First-principles data

With DFT-r2SCAN, we obtain for Na<sub>2</sub>CaSb<sub>4</sub>O<sub>12</sub> in #148 a volume of 13.2 Å³ per atom.